According to PBE0-D3(BJ), the gas-phase reaction B(NEtMe)3 → B(NEtMe)2 + NEtMe has a B-N distance to the leaving ligand in the reactant of 1.437 Å, a total Wiberg-Mayer bond order to the leaving ligand of 1.12, a relaxed force constant of the bond that breaks of 522 N/m, a Bader charge on the leaving ligand in the reactant of -0.75 e and an electronic dissociation energy to unrelaxed fragments of 479 kJ/mol. At the PBE0-D3(BJ) level, the gas-phase reaction BH3(NH2Me) → BH3 + MeNH2 shows a B-N distance to the leaving ligand in the reactant of 1.624 Å, a total Wiberg-Mayer bond order to the leaving ligand of 0.74, a relaxed force constant of the bond that breaks of 212 N/m, a Bader charge on the leaving ligand in the reactant of 0.07 e and an electronic dissociation energy to unrelaxed fragments of 229 kJ/mol. According to PBE0-D3(BJ), the gas-phase reaction BCl2(NiPr2) → BCl2 + NiPr2 has a B-N distance to the leaving ligand in the reactant of 1.388 Å, a total Wiberg-Mayer bond order to the leaving ligand of 1.35, a relaxed force constant of the bond that breaks of 657 N/m, a Bader charge on the leaving ligand in the reactant of -0.67 e and an electronic dissociation energy to unrelaxed fragments of 545 kJ/mol. According to PBE0-D3(BJ), the gas-phase reaction BMe2(NHEt) → BMe2 + NHEt has a B-N distance to the leaving ligand in the reactant of 1.399 Å, a total Wiberg-Mayer bond order to the leaving ligand of 1.37, a relaxed force constant of the bond that breaks of 631 N/m, a Bader charge on the leaving ligand in the reactant of -0.72 e and an electronic dissociation energy to unrelaxed fragments of 566 kJ/mol. At the PBE0-D3(BJ) level, the gas-phase reaction BCl2(NCO) → BCl2 + NCO shows a B-N distance to the leaving ligand in the reactant of 1.405 Å, a total Wiberg-Mayer bond order to the leaving ligand of 1.10, a relaxed force constant of the bond that breaks of 537 N/m, a Bader charge on the leaving ligand in the reactant of -0.78 e and an electronic dissociation energy to unrelaxed fragments of 566 kJ/mol.